chalcopyrite SnZnN2 | DFT-PBEsol | formation energy per atom: -0.06 eV atom⁻¹
Y3Cu4Ge4 [Immm] | PET-OMat-S (machine-learned potential) | formation energy per atom: -0.64 eV atom⁻¹
CO2 [P6_222] | DFT-HSE06 | calculated electronic band gap: 8.67 eV
MgSc2GeO5 [P3m1] | DFT (LDA) (remark: doubtful: it includes the strain energy of another functional's geometry) | formation energy per atom: -2.91 eV atom⁻¹
PbSrBaF6 [Imm2], uniaxial strain ε = -1% along [100] | DFT-HSE06 | V/N: 17.8 Å³/atom
In4CuCo3 [P3m1] | r2SCAN+rVV10 | maximum local spin moment: 2.043 μ_B
SrPdPb3 [I4mm] | DFT-PBEsol | V/N: 28.5 Å³/atom
Al3Ga3In2As8 [P3m1], P3m1-type order, 0% pairs of dissimilar atoms | DFT-PBEsol | V/N: 24.1 Å³/atom
In2Al4PSb5 [Cm] | DFT-HSE06 | length of lattice vector a: 22.67 Å | length of lattice vector b: 4.375 Å | c-axis lattice parameter: 7.583 Å | volumetric mass density: 4.579 g/cm3 | average nearest-neighbour interatomic distance: 2.599 Å | β angle of the conventional unit cell: 109.5 degrees
Pd6Cu2Zn [Fmmm] | DFT-HSE06 | V/N: 14.1 Å³/atom
Ni7PdAl4 [Pm] | DFT-r2SCAN | formation energy per atom: -0.51 eV atom⁻¹
CaB2O3F2 [P31m] | DFT-HSE06 | volumetric mass density: 3.243 g/cm3 | average nearest-neighbour interatomic distance: 1.571 Å | length of lattice vector a: 4.407 Å | c-axis lattice parameter: 4.495 Å | average distance from the Ca site to its 9 nearest neighbors: 2.589 Å
Si3GeC2 [Cmc2_1], uniaxial strain ε = -0.5% along [100] | DFT-PBEsol | calculated electronic band gap: 1.07 eV
NiPt4Co2Ru [P2/m] | PET-OMat-S (machine-learned potential) | lowest zone-center optical phonon frequency (negative if imaginary): 57.69 cm⁻¹
Ir5Mo [Cmmm] | BEEF-vdW | formation energy per atom: -0.20 eV atom⁻¹
MgGeAs2 [P-4m2] | DFT-PBEsol | elastic Debye temperature θD: 250.5 K
PS2 [C2/m], lattice parameters set to AsS2 values | B3PW91 | calculated electronic band gap: 1.78 eV
W4NbSi3C8 [P3m1] | DFT (LDA) | electronic DOS in a window of about ±0.4 eV centered on the Fermi energy: 0.479 states/eV per atom
NaLiB2C2 [P-6m2], +1% uniaxial strain along [0001] | DFT-PBEsol | calculated smallest valence-to-conduction band gap at the same k-point: 0.801 eV
ZnSc2GdN [P4/mmm], at a pressure of 2.5 GPa | DFT-PBEsol | electronic DOS in a window of about ±0.2 eV centered on the Fermi energy: 0.772 states/eV per atom | spin polarization around the Fermi energy: -23.42 % | maximum local spin moment: 6.936 μ_B
FeMn3B3C [Pm], +1.6% (001) biaxial strain | PET-OMat-S (machine-learned potential) | strain energy Es: 5.280 meV per atom | avg. in-plane stress (+ = tension): 6.413 GPa
InNF [C2/m] | DFT-HSE06 (remark: doubtful) | hole effective mass (harmonic mean over directions): 1.595 m_0
Ga4ZnNi3Sr2 [P-4m2] | WC | electronic DOS in a window of about ±0.2 eV centered on the Fermi energy: 0.662 states/eV per atom
Sn2CoRhBa [P4/nmm] | DFT-r2SCAN (remark: doubtful) | electronic DOS in a window of about ±0.2 eV centered on the Fermi energy: 0.780 states/eV per atom
Co2FeSi [Fm-3m], +3.6% shear strain between [001] and [110] | DFT (LDA) (remark: doubtful: the average over energy may be far from the value at the Fermi level itself, and can even change the other way) | electronic DOS in a window of about ±0.2 eV centered on the Fermi energy: 1.376 states/eV per atom
Al4CuNi2 [I4/mmm] | DFT-PBEsol (remark: doubtful) | polycrystalline longitudinal sound velocity: 6.140 km/s | polycrystalline transverse sound velocity: 3.387 km/s | elastic Debye temperature θD: 473.4 K
Al4Cu5Ru [P3m1] | SevenNet-l3i5 (machine-learned potential) | K0: 130 GPa
C4H4N8 [P2_1/c], at a pressure of 0.5 GPa | HSE06+D3 | longest H bond length in the first coordination shell: 1.077 Å | dilatation ΔV/V: -3.268 %
Cd4MgSTe4 [I-4m2], lattice parameters set to MgHg4STe4 values | vdW-DF3-opt1 | calculated electronic band gap: 0.77 eV
ScK2H5 [P4/mmm] | DFT-PBEsol (remark: doubtful) | CBM effective mass: 1.03 m_0
LaSeH [P-6m2], lattice parameters set to LuSeH values | HSEsol | calculated electronic band gap: 2.62 eV
MnCs2Cl4 [I4/mmm] | DFT-PBEsol (remark: not the ground state) | K0: 21 GPa